Simulation summary

a-Al$_{2}$O$_{3}$ with OH coverage of 7.2 nm⁻², surface O atom (bonded to 2 Al; 4.9 Å below the adsorbate-free surface's top heavy atom) beside reacted Zr(NEtMe)4 (turned into C12H33N4Zr (with H from the slab, on O)), coverage 0.45 per nm²; r2SCAN on r2SCAN+rVV10 geometries (remark: one small patch, and a learned potential made the glass; the surface is metastable, as it has a lower form; other products may be lower); atoms-in-molecules (AIM) charge on O in the ground state -1.64 e; net Bader charge of the core-ionized oxygen atom, core-hole charge included -0.91 e